r²SCAN predicts that trigonal Al6N3PAs2 in P31m, #157 has a formation energy from the elements of -0.7 eV per atom. r2SCAN+SOC gives trigonal Mg2Pd3Sb in P-3m1, #164 a formation energy from the elements of -0.6 eV per atom. MACE-MPA-0 (machine-learned potential) gives monoclinic ordered HgS0.5Se0.25Te0.25 in Cm, #8 a formation energy from the elements of -0.1 eV per atom. PBEsol predicts that tetragonal Ti4WRu3 in P4/mmm, #123 has a formation energy from the elements of -0.6 eV per atom. MS-PBEl gives monoclinic Zn2As2O7 in C2/c, #15 (remark: doubtful: it includes the strain energy of another functional's geometry) a formation energy from the elements of -1.2 eV per atom. r2SCAN+rVV10 predicts that ZrRhNiZn in F-43m has a formation energy from the elements of -0.6 eV per atom. OFR2 gives orthorhombic TiNbPtAl3 in Amm2, #38 a formation energy from the elements of -0.7 eV per atom. Experiment gives CaTiO3 (Pnma) a formation enthalpy of -1660.6 kJ/mol (298 K). r²SCAN gives rhombohedral CaTiO3 in R-3, #148 a formation energy from the elements of -3.4 eV per atom. PET-OMat-S (machine-learned potential) gives tetragonal ScAlGe in I4/mmm, #139 a formation energy from the elements of -0.6 eV per atom. PET-OMAD-S (machine-learned potential) predicts that rhombohedral BaPdZn2 in R-3m, #166 has a formation energy from the elements of -0.4 eV per atom. MS-B86bl gives hexagonal TiNiGa in P-62m, #189 (remark: doubtful: it includes the strain energy of another functional's geometry) a formation energy from the elements of -0.6 eV per atom. PBEsol predicts that trigonal RbScCdF6 in P312, #149 has a formation energy from the elements of -3.1 eV per atom. PBEsol predicts that tetragonal MgMo2Rh3 in P4/mmm, #123 has a formation energy from the elements of -0.3 eV per atom. HSE06 predicts that tetragonal Hf4PdAl in I422, #97 has a formation energy from the elements of -0.4 eV per atom. r²SCAN predicts that hexagonal Zr3Ti3Sn2Si in P-62m, #189 has a formation energy from the elements of -0.7 eV per atom. PBEsol gives monoclinic Li2CdSnS3Se in Cm, #8 a formation energy from the elements of -0.8 eV per atom.